Relaxed structures from a DFT study of Ru substituting for Al at the coincidence interface of NiAl(110) with O-terminated α-quartz SiO2(0001)

They can include metastable forms and reference structures, such as a clean host or a free molecule. Learned potentials proposed many of the starting structures, and made any amorphous part.

A slab (Al91Ni92O96RuSi40, net moment 2.1 μB), relaxed in r2SCAN with the first 54 atoms held:
320
Lattice="8.5906 0 0 0 20.2483 0 0 0 36.5" pbc="T T F"
Si 1.721 12.199 15.049
O 2.204 10.683 15.067
Si 1.805 7.101 15.336
Si 5.924 9.851 15.316
Si 1.688 17.089 15.341
Si 6.051 14.707 15.378
Si 6.151 19.43 15.353
Si 1.35 2.234 15.541
Si 5.831 4.633 15.468
O 5.475 0.411 16.125
O 1.165 8.38 16.137
O 6.087 8.532 16.229
O 5.422 11.062 16.289
O 6.557 13.489 16.318
O 2.344 15.921 16.283
O 1.01 3.581 16.354
O 2.326 6.003 16.386
O 5.229 15.69 16.383
O 0.728 17.831 16.438
O 6.41 18.176 16.367
O 6.87 3.853 16.504
Al 2.36 9.73 16.47
O 1.416 0.973 16.603
O 4.889 5.296 16.65
O 1.46 12.817 16.575
Al 8.49 4.444 17.481
Al 3.287 5 17.531
Al 5.874 12.322 17.498
Al 5.809 16.915 17.548
Al 3.006 16.685 17.829
Al 0.069 16.781 17.811
Al 0.117 0.612 17.944
Al 2.833 0.674 17.907
Al 5.644 0.659 17.853
Al 0.334 8.46 17.875
Al 0.188 12.48 17.932
Al 2.891 12.56 17.924
Ni 1.487 14.754 17.912
Al 5.774 8.43 17.958
Ni 4.417 14.513 18.017
Ni 7.367 14.653 18.017
Al 5.869 4.613 18.116
Ni 4.17 10.477 18.078
Ni 1.561 18.764 18.133
Ni 7.201 18.951 18.122
Ni 7.101 2.482 18.219
Ni 1.925 3.15 18.195
Ni 1.363 6.28 18.234
Ni 4.206 18.799 18.171
Ni 4.3 2.659 18.31
Ni 7.466 6.517 18.319
Ni 7.521 10.481 18.267
Ni 2.962 8.428 18.371
Ni 1.549 10.507 18.466
O 3.621 18.62 6.503
O 4.514 12.818 6.594
O 8.095 16.002 6.606
O 0.291 10.146 6.721
O 0.006 0.396 6.843
O 4.615 2.852 6.846
O 8.557 5.292 6.85
O 4.348 7.27 6.87
O 5.251 11.876 7.676
O 0.922 4.362 7.765
O 5.014 16.924 7.786
O 0.911 19.727 7.814
O 5.272 1.828 7.909
O 0.965 9.302 7.919
Si 7.527 16.322 8.049
Si 3.85 18.122 8.016
O 5.218 6.63 8.068
Si 4.05 12.869 8.143
Si 8.335 10.336 8.232
O 6.293 17.475 8.169
Si 8.287 0.37 8.429
Si 4.067 2.819 8.366
Si 8.296 5.2 8.44
Si 3.971 7.627 8.402
O 2.628 12.287 8.579
O 6.916 9.77 8.678
O 6.962 14.954 8.743
O 2.581 17.402 8.697
O 2.62 2.28 8.757
O 7.056 4.423 9.072
O 2.669 7.039 9.106
O 4.365 9.041 9.066
O 0.115 11.642 9.105
O 4.423 14.099 9.107
O 8.554 17.044 9.088
O 4.404 19.227 9.071
O 7.017 19.919 9.059
O 0.128 1.601 9.385
O 4.447 3.98 9.424
O 0.093 6.423 9.422
Si 5.734 9.573 9.749
Si 1.528 12.127 9.747
Si 5.807 14.618 9.796
Si 1.384 17.335 9.762
Si 5.695 19.638 9.93
Si 1.565 2.075 9.953
Si 5.845 4.387 10.13
Si 1.427 6.998 10.13
O 5.404 10.954 10.512
O 1.347 13.517 10.524
O 1.288 18.724 10.61
O 5.352 0.792 10.683
O 1.101 8.477 10.688
O 5.47 15.914 10.69
O 1.328 3.461 10.763
O 5.669 5.838 10.815
O 6.233 8.462 10.815
O 2.007 10.986 10.79
O 6.306 13.433 10.781
O 1.714 16.148 10.814
O 2.147 0.958 10.962
O 6 18.515 11.059
O 6.156 3.275 11.268
O 1.823 5.999 11.357
Si 1.655 9.666 11.636
Si 5.829 12.111 11.556
Si 1.589 14.736 11.551
Si 6.063 7.13 11.69
Si 5.788 17.074 11.747
Si 1.777 19.813 11.688
Si 5.725 1.824 11.849
Si 1.515 4.524 11.954
O 3.014 9.156 12.329
O 2.978 14.536 12.371
O 7.461 6.893 12.469
O 7.065 11.63 12.459
O 4.532 12.421 12.477
O 0.285 14.747 12.534
O 3.07 19.316 12.513
O 7.15 16.767 12.577
O 4.381 2.007 12.743
O 0.518 10.003 12.729
O 4.487 17.106 12.73
O 0.579 20.116 12.728
O 6.928 1.281 12.767
O 0.124 4.592 12.815
O 4.872 7.338 12.764
O 2.749 4.113 12.927
Si 3.886 13.626 13.338
Si 3.948 8.472 13.431
Si 8.174 15.881 13.444
Si 8.122 11.023 13.493
Si 3.876 18.369 13.533
Si 8.121 0.66 13.641
Si 8.047 5.869 13.562
Si 3.682 3.058 13.72
O 0.822 16.733 14.042
O 4.851 9.607 14.132
O 5.101 14.361 14.113
O 5.176 19.108 14.118
O 0.359 12.251 14.18
O 0.23 1.899 14.435
O 0.664 6.548 14.374
O 4.874 3.826 14.499
O 2.901 13.115 14.5
O 6.825 5.527 14.576
O 3.068 7.731 14.569
O 7.354 10.218 14.66
O 7.587 19.859 14.744
O 2.796 2.309 14.84
O 7.402 15.331 14.755
O 2.925 17.975 14.787
Ni 7.173 16.691 19.707
Ni 4.484 12.615 19.763
Ni 7.215 12.615 19.829
Ni 1.529 16.654 19.844
Ni 4.454 16.679 19.775
Ni 7.22 0.535 19.931
Al 0.119 14.623 19.901
Al 2.966 14.636 19.874
Al 5.852 14.645 19.901
Ni 1.516 0.44 19.993
Ni 4.362 0.497 20.002
Al 0.159 2.541 19.964
Ni 7.339 4.53 20.026
Ni 4.298 4.556 20.015
Al 5.81 6.529 20.038
Al 2.99 6.613 20.007
Ni 7.274 8.544 19.992
Al 5.838 10.589 19.983
Ni 1.55 12.596 20.023
Al 0.06 18.703 19.981
Al 5.8 18.747 19.987
Al 5.796 2.547 20.133
Ni 1.559 4.579 20.139
Ni 4.517 8.582 20.129
Al 2.923 18.696 20.058
Al 2.912 2.48 20.181
Al 0.157 6.57 20.217
Ni 1.478 8.592 20.242
Al 0.076 10.595 20.239
Al 3.061 10.56 20.168
Ni 1.539 14.646 21.892
Ni 7.245 14.649 21.925
Ni 4.42 14.661 21.897
Al 0.058 16.66 21.878
Al 2.981 16.66 21.894
Al 5.841 16.677 21.897
Al 0.077 0.479 22.015
Al 5.83 0.483 22.037
Ni 7.288 2.506 22.031
Al 0.079 12.642 22.018
Al 3.019 12.636 21.993
Al 5.821 12.636 21.953
Ni 1.477 18.684 22
Ni 4.42 18.687 22
Ni 7.241 18.709 22
Al 2.942 0.463 22.059
Ni 1.483 2.493 22.101
Ni 4.388 2.498 22.098
Al 0.107 4.528 22.118
Al 2.966 4.531 22.124
Al 5.828 4.522 22.069
Ni 4.408 6.545 22.052
Ni 7.232 6.525 22.092
Ni 1.589 6.557 22.137
Al 2.996 8.572 22.131
Al 5.868 8.565 22.103
Ni 1.57 10.615 22.136
Ni 4.457 10.595 22.108
Ni 7.206 10.628 22.115
Al 0.078 8.574 22.154
Al 2.966 14.642 23.938
Ni 1.512 16.656 23.872
Ni 4.425 16.675 23.95
Ni 1.56 12.619 24.038
Al 0.103 14.64 23.958
Al 5.829 14.651 23.954
Ni 7.241 16.66 23.979
Al 0.075 18.692 24.008
Al 2.957 18.694 23.965
Al 5.838 18.694 24.048
Ni 1.496 0.487 24.086
Ni 4.407 0.474 24.069
Ni 7.265 0.473 24.087
Al 0.086 2.508 24.121
Al 2.951 2.499 24.102
Al 5.846 2.487 24.097
Ni 4.419 4.503 24.127
Al 2.997 6.545 24.145
Al 5.821 6.542 24.135
Al 0.102 6.55 24.126
Ni 4.42 8.569 24.129
Ni 7.266 8.572 24.149
Al 0.097 10.603 24.1
Al 2.986 10.599 24.102
Al 5.838 10.606 24.126
Ni 4.421 12.62 24.079
Ni 7.22 12.631 24.059
Ni 1.53 4.539 24.156
Ni 7.25 4.533 24.152
Ni 1.535 8.577 24.159
Ni 4.371 14.676 25.925
Al 2.919 16.648 25.885
Al 0.165 16.67 25.933
Ni 1.565 18.685 25.928
Al 0.096 12.626 26.005
Ni 1.543 14.61 25.995
Ni 7.281 14.657 25.962
Ni 4.296 18.673 25.987
Al 5.83 0.388 26.125
Al 2.955 0.483 26.079
Ni 1.537 2.513 26.12
Ni 4.409 2.481 26.101
Ni 7.247 2.48 26.119
Al 2.982 4.525 26.146
Ni 1.566 6.561 26.128
Ni 7.244 6.557 26.131
Al 2.99 8.585 26.133
Al 5.82 8.587 26.137
Ni 1.529 10.594 26.105
Ni 4.406 10.607 26.083
Ni 7.263 10.613 26.109
Al 2.997 12.612 26.102
Al 5.796 16.679 26.074
Ni 7.313 18.64 26.064
Al 0.102 0.442 26.157
Al 0.102 4.548 26.179
Al 5.822 4.523 26.176
Ni 4.402 6.559 26.197
Al 0.103 8.551 26.185
Al 5.775 12.697 26.204
Ni 7.41 16.645 27.842
Ni 1.483 12.647 27.934
Ni 7.347 12.62 27.946
Ni 1.559 16.53 27.91
Ni 4.179 16.608 27.873
Ni 4.369 0.466 28.009
Ni 5.837 14.732 27.957
Ni 5.682 18.606 27.985
Ni 7.22 0.508 28.088
Ni 1.607 0.586 28.055
Ni 1.566 4.498 28.063
Ni 7.25 4.51 28.148
Ni 0.117 6.493 28.101
Ni 1.581 8.649 28.087
Ni 4.385 8.673 28.071
Ni 7.237 8.666 28.088
Al 3.059 14.524 28.062
Al 0.049 14.605 28.132
Al 2.926 18.673 28.134
Ru 0.279 18.777 28.132
Al 0.091 2.503 28.212
Al 3.011 2.542 28.233
Al 5.814 2.464 28.17
Ni 4.381 4.601 28.165
Al 5.906 6.663 28.221
Al 0.115 10.662 28.223
Al 2.962 10.691 28.164
Al 5.84 10.659 28.155
Al 2.88 6.593 28.268
Al 5.802 16.683 29.547
Al 0.106 8.017 29.786
Al 0.157 17.01 29.796
Al 7.072 19.053 29.793
Al 5.833 4.558 30.002

A slab (Al91Ni92O96RuSi40, net moment 2 μB), relaxed in r2SCAN with the first 54 atoms held:
320
Lattice="8.5906 0 0 0 20.2483 0 0 0 36.5" pbc="T T F"
Si 1.721 12.199 15.049
O 2.204 10.683 15.067
Si 1.805 7.101 15.336
Si 5.924 9.851 15.316
Si 1.688 17.089 15.341
Si 6.051 14.707 15.378
Si 6.151 19.43 15.353
Si 1.35 2.234 15.541
Si 5.831 4.633 15.468
O 5.475 0.411 16.125
O 1.165 8.38 16.137
O 6.087 8.532 16.229
O 5.422 11.062 16.289
O 6.557 13.489 16.318
O 2.344 15.921 16.283
O 1.01 3.581 16.354
O 2.326 6.003 16.386
O 5.229 15.69 16.383
O 0.728 17.831 16.438
O 6.41 18.176 16.367
O 6.87 3.853 16.504
Al 2.36 9.73 16.47
O 1.416 0.973 16.603
O 4.889 5.296 16.65
O 1.46 12.817 16.575
Al 8.49 4.444 17.481
Al 3.287 5 17.531
Al 5.874 12.322 17.498
Al 5.809 16.915 17.548
Al 3.006 16.685 17.829
Al 0.069 16.781 17.811
Al 0.117 0.612 17.944
Al 2.833 0.674 17.907
Al 5.644 0.659 17.853
Al 0.334 8.46 17.875
Al 0.188 12.48 17.932
Al 2.891 12.56 17.924
Ni 1.487 14.754 17.912
Al 5.774 8.43 17.958
Ni 4.417 14.513 18.017
Ni 7.367 14.653 18.017
Al 5.869 4.613 18.116
Ni 4.17 10.477 18.078
Ni 1.561 18.764 18.133
Ni 7.201 18.951 18.122
Ni 7.101 2.482 18.219
Ni 1.925 3.15 18.195
Ni 1.363 6.28 18.234
Ni 4.206 18.799 18.171
Ni 4.3 2.659 18.31
Ni 7.466 6.517 18.319
Ni 7.521 10.481 18.267
Ni 2.962 8.428 18.371
Ni 1.549 10.507 18.466
O 3.62 18.618 6.501
O 4.516 12.816 6.594
O 8.097 15.998 6.608
O 0.294 10.146 6.722
O 0.008 0.393 6.845
O 4.617 2.85 6.847
O 8.558 5.292 6.849
O 4.345 7.271 6.868
O 5.254 11.878 7.679
O 0.923 4.361 7.764
O 5.017 16.924 7.785
O 0.913 19.726 7.818
O 5.275 1.828 7.911
O 0.966 9.302 7.921
Si 3.852 18.122 8.014
O 5.216 6.631 8.064
Si 4.051 12.87 8.143
Si 7.529 16.321 8.051
Si 8.337 10.337 8.232
O 6.296 17.474 8.168
Si 8.289 0.369 8.431
Si 4.068 2.818 8.367
Si 8.298 5.2 8.44
Si 3.971 7.627 8.401
O 2.631 12.288 8.58
O 6.917 9.773 8.677
O 6.964 14.954 8.746
O 2.584 17.401 8.698
O 2.622 2.279 8.758
O 7.057 4.423 9.071
O 2.671 7.039 9.107
O 4.366 9.041 9.064
O 0.117 11.644 9.104
O 4.424 14.102 9.105
O 8.557 17.044 9.088
O 4.407 19.228 9.068
O 7.019 19.917 9.062
O 0.129 1.602 9.386
O 4.448 3.98 9.424
O 0.094 6.422 9.422
Si 5.735 9.574 9.748
Si 1.53 12.129 9.747
Si 5.806 14.619 9.797
Si 1.386 17.335 9.762
Si 5.696 19.638 9.93
Si 1.566 2.075 9.953
Si 5.846 4.386 10.13
Si 1.428 6.998 10.131
O 5.403 10.953 10.512
O 1.347 13.519 10.523
O 1.29 18.725 10.609
O 5.352 0.793 10.682
O 1.102 8.477 10.688
O 5.468 15.915 10.69
O 1.329 3.462 10.762
O 5.67 5.838 10.815
O 6.234 8.461 10.812
O 2.006 10.987 10.79
O 6.303 13.433 10.782
O 1.715 16.15 10.816
O 2.147 0.96 10.964
O 5.998 18.516 11.06
O 6.157 3.275 11.268
O 1.823 6 11.358
Si 1.655 9.667 11.635
Si 5.828 12.11 11.556
Si 1.59 14.737 11.551
Si 6.063 7.13 11.689
Si 5.787 17.075 11.747
Si 1.778 19.814 11.688
Si 5.725 1.824 11.849
Si 1.516 4.524 11.954
O 3.014 9.157 12.33
O 2.979 14.535 12.37
O 7.461 6.893 12.469
O 7.065 11.63 12.459
O 4.531 12.419 12.478
O 0.287 14.747 12.534
O 3.07 19.316 12.513
O 7.15 16.766 12.577
O 4.382 2.007 12.743
O 0.517 10.003 12.728
O 4.486 17.105 12.731
O 0.58 20.115 12.729
O 6.929 1.28 12.766
O 0.124 4.592 12.815
O 4.872 7.339 12.762
O 2.749 4.113 12.927
Si 3.886 13.625 13.338
Si 3.948 8.472 13.431
Si 8.174 15.881 13.443
Si 8.122 11.023 13.493
Si 3.876 18.369 13.533
Si 8.121 0.66 13.641
Si 8.047 5.869 13.561
Si 3.683 3.058 13.72
O 0.822 16.733 14.042
O 4.851 9.607 14.132
O 5.102 14.36 14.113
O 5.176 19.107 14.118
O 0.359 12.251 14.18
O 0.231 1.899 14.434
O 0.664 6.549 14.374
O 4.874 3.826 14.5
O 2.901 13.116 14.5
O 6.825 5.527 14.576
O 3.068 7.731 14.569
O 7.354 10.219 14.66
O 7.587 19.859 14.744
O 2.796 2.309 14.84
O 7.402 15.33 14.754
O 2.925 17.975 14.787
Ni 7.179 16.691 19.727
Ni 4.48 12.613 19.77
Ni 7.21 12.614 19.823
Ni 1.522 16.648 19.838
Ni 4.462 16.677 19.767
Ni 7.221 0.531 19.927
Al 0.121 14.617 19.901
Al 2.968 14.634 19.87
Al 5.849 14.644 19.9
Ni 1.518 0.433 19.992
Ni 4.358 0.49 19.998
Al 0.158 2.538 19.964
Ni 7.337 4.527 20.028
Ni 4.301 4.555 20.019
Al 5.812 6.527 20.04
Al 2.989 6.611 20.007
Ni 7.273 8.546 19.996
Al 5.836 10.585 19.98
Ni 1.556 12.594 20.023
Al 0.066 18.7 19.986
Al 5.798 18.742 19.996
Al 5.794 2.542 20.132
Ni 1.558 4.576 20.139
Ni 4.518 8.578 20.127
Al 2.92 18.688 20.056
Al 2.913 2.477 20.179
Al 0.156 6.568 20.217
Ni 1.478 8.592 20.245
Al 0.077 10.594 20.237
Al 3.061 10.556 20.168
Ni 1.552 14.626 21.885
Ni 4.415 14.648 21.904
Ni 7.24 14.634 21.911
Al 2.989 16.649 21.881
Al 0.058 16.65 21.882
Al 5.835 16.671 21.916
Al 0.082 0.472 22.006
Al 5.824 0.473 22.021
Ni 7.285 2.495 22.032
Al 0.08 12.632 22.011
Al 3.019 12.634 22
Al 5.82 12.629 21.95
Ni 1.5 18.68 22.021
Ni 4.388 18.684 22.008
Ni 7.251 18.695 22.007
Al 2.941 0.452 22.059
Ni 1.486 2.493 22.092
Ni 4.385 2.486 22.102
Al 0.105 4.525 22.116
Al 2.964 4.529 22.124
Al 5.828 4.516 22.073
Ni 4.409 6.536 22.052
Ni 7.232 6.521 22.095
Ni 1.586 6.556 22.136
Al 2.997 8.566 22.13
Al 5.864 8.559 22.102
Ni 1.573 10.609 22.138
Ni 4.454 10.595 22.111
Ni 7.203 10.616 22.107
Al 0.077 8.57 22.154
Ni 1.51 16.636 23.809
Al 0.1 14.629 23.937
Ni 4.425 16.672 23.948
Ni 4.39 0.471 24.048
Ni 7.258 0.477 24.042
Ni 1.567 12.605 24.022
Ni 7.215 12.621 24.034
Al 2.966 14.682 23.987
Al 5.829 14.651 23.958
Ni 7.257 16.669 24.018
Al 0.101 18.698 24.028
Al 5.832 18.697 24.014
Ni 1.515 0.488 24.059
Al 0.089 2.517 24.105
Al 2.95 2.508 24.1
Al 5.839 2.492 24.098
Ni 4.415 4.506 24.133
Al 2.996 6.545 24.144
Al 5.821 6.539 24.137
Al 0.099 6.551 24.128
Ni 4.42 8.561 24.124
Ni 7.26 8.573 24.146
Al 0.096 10.599 24.096
Al 2.988 10.591 24.106
Al 5.833 10.603 24.123
Ni 4.414 12.619 24.079
Al 2.929 18.638 24.074
Ni 1.527 4.549 24.153
Ni 7.253 4.531 24.16
Ni 1.537 8.574 24.159
Ni 7.297 14.704 25.943
Al 0.291 16.668 25.922
Al 0.08 12.62 25.993
Ni 1.522 14.549 25.961
Ni 4.378 14.633 25.959
Ru 2.911 16.694 26.028
Ni 7.282 18.649 26.02
Ni 4.399 18.786 25.981
Al 5.85 0.444 26.097
Al 0.091 0.502 26.066
Al 2.953 0.511 26.067
Ni 1.529 2.523 26.113
Ni 4.404 2.501 26.115
Ni 7.256 2.509 26.118
Al 2.976 4.526 26.149
Ni 1.567 6.568 26.127
Ni 7.241 6.559 26.133
Al 2.989 8.588 26.133
Al 5.821 8.582 26.137
Ni 1.524 10.591 26.105
Ni 4.415 10.603 26.09
Ni 7.259 10.614 26.104
Al 3.003 12.597 26.111
Al 5.712 16.674 26.077
Ni 1.498 18.795 26.117
Al 5.819 4.536 26.181
Al 0.104 4.559 26.19
Ni 4.396 6.561 26.199
Al 0.099 8.55 26.181
Al 5.797 12.701 26.197
Ni 7.435 16.671 27.777
Ni 1.472 12.636 27.92
Ni 5.897 14.748 27.95
Ni 1.545 0.482 28.002
Ni 4.378 0.489 28.026
Ni 7.282 0.524 28.033
Ni 7.343 12.616 27.958
Al 2.925 14.616 28.021
Ni 4.227 16.554 28.042
Ni 5.776 18.527 27.977
Ni 1.576 4.492 28.072
Ni 0.115 6.477 28.105
Ni 1.571 8.631 28.084
Ni 4.385 8.667 28.07
Ni 7.238 8.66 28.087
Al 0.064 14.604 28.064
Ni 1.436 16.733 28.113
Al 3.049 18.674 28.085
Al 0.027 18.79 28.129
Al 0.116 2.496 28.233
Al 2.972 2.496 28.242
Al 5.814 2.479 28.169
Ni 7.247 4.498 28.158
Ni 4.364 4.589 28.169
Al 5.905 6.656 28.223
Al 0.11 10.653 28.219
Al 2.949 10.668 28.163
Al 5.839 10.653 28.157
Al 2.88 6.591 28.273
Al 5.92 16.71 29.619
Al 5.868 19.98 29.71
Al 0.097 8.005 29.789
Al 5.823 4.563 30.005
Al 8.503 16.681 29.965
